r2SCAN+rVV10 run on atomic Cl adsorbed on fluorinated monoclinic ZrO2(-111), with 18.0 F per nm², coverage 0.75 per nm² (remark: the surface is metastable, as it has a lower form) finished: shortest interfacial Cl-Zr bond, adsorbate Cl to substrate Zr = 2.90 Å